Cl-covered Si(111), reaction P(SiH3)3(g) + Cl* → P(SiH3)2* + SiH3Cl(g) (exchange with a surface group; the two bonds swap partners) at a surface Si atom, 1.15 nm² cell / r²SCAN+rVV10 / change in zero-point energy from the adsorbed initial state to the transition state 0.09 eV / ΔZPE‡ relative to the separated reactants 0.09 eV / ZPE correction to the pre-reaction adsorption energy 0.00 eV / ΔZPVE from isolated reactants to isolated products 0.05 eV
α-cristobalite SiO2(101) with 4.9 single Si-OH groups per nm², reaction In-O-H* + Hf(NMe2)4 → In-O-Hf(NMe2)3* + HNMe2 (next cycle's ligand exchange; following O-H* + InMe3 → O-InMe2* + CH4 and then O-InMe2* + H2O → O-InMe(OH)* + CH4 and then O-InMe(OH)* + H2O → O-In(OH)2* + CH4; the grafted In is bonded to one O and one OH of the surface), in-plane supercell area 1.63 nm² / r²SCAN+rVV10 / change in activation energy on including ZPE, with the adsorbed state as the initial state -0.07 eV / zero-point correction to ETS, with the separated reactants as the zero of energy -0.04 eV / ZPE correction to the adsorption energy of the unreacted adsorbed state 0.02 eV / difference in zero-point energy between the separated products and the separated reactants (products minus reactants) 0.04 eV
GaAs (110) surface, otherwise clean, reaction PH3(g) + CH3* → PH2* + CH4(g) (exchange with a surface group; the molecule's H atom bonds to the surface group's C atom, and the rest of the molecule stays on the surface) at a surface Ga atom, neighbouring As site occupied by H, cell area 1.35 nm² / r²SCAN+rVV10 / change in activation energy on including ZPE, with the adsorbed state as the initial state -0.09 eV / zero-point correction to ETS, with the separated reactants as the zero of energy -0.01 eV / ZPE correction to the adsorption energy of the unreacted adsorbed state 0.07 eV / difference in zero-point energy between the separated products and the separated reactants (products minus reactants) 0.06 eV
pristine β-Si3N4(0001), etch step *NH2 + *NH → *N + NH3(g) (NH3 forming from NH2 and a neighbouring NH; once the site has reacted with 3 HCl), 1.50 nm² slab cell / r²SCAN+rVV10 (remark: the initial surface may have a lower form; the surface is metastable, as it has a lower form) / zero-point correction to the activation barrier -0.11 eV / zero-point contribution to ΔE_rxn to the separated products -0.14 eV
α-Al2O3 (0001) surface without adsorbates, etch step CH2F2(g) → CH2F (on 1 O) + F (on 1 Al) (CH2F2 breaking its C-F bond), A_cell = 1.37 nm² / r²SCAN+rVV10 / ΔE_ZPE, adsorbed reactant to TS -0.04 eV / ZPE correction to ETS (referenced to the separated reactants) 0.00 eV / zero-point energy correction to the adsorption energy prior to reaction 0.04 eV / ZPE correction to ΔE_rxn (product relative to separated reactants) 0.06 eV
otherwise unpassivated Si(001)-(2×1) with Ge in the topmost layer, reaction H* + H* → H2(g) (recombinative desorption) at the two atoms of one dimer (Ge-H and Ge-H), in-plane supercell area 2.36 nm² / r²SCAN+rVV10 (remark: other bonds change too; the surface rearranged as it relaxed) / zero-point correction to the activation barrier -0.11 eV / ZPE(separated products) − ZPE(initial state) -0.14 eV
Ge(111) with a monolayer of H (one on each outermost Ge atom), etch step (*Ge)3Ge(OH) + HF(g) → (*Ge)2GeF(OH) + *GeH (HF breaking the Ge-Ge back bond), A_cell = 1.25 nm² / r²SCAN+rVV10 / ΔE_ZPE, adsorbed reactant to TS -0.16 eV
Si(001)-2×1 with H background coverage around the reaction site and one Sb atom just beneath that site, reaction Ge2H6(g) → GeH3* + GeH3* (dissociative adsorption) at the two atoms of one dimer (bare Si and bare Si), in-plane supercell area 2.36 nm² / r²SCAN+rVV10 / change in activation energy on including ZPE, with the adsorbed state as the initial state -0.07 eV / zero-point correction to ETS, with the separated reactants as the zero of energy -0.05 eV / ZPE correction to the adsorption energy of the unreacted adsorbed state 0.02 eV / ZPE(product) − ZPE(separated reactants) 0.03 eV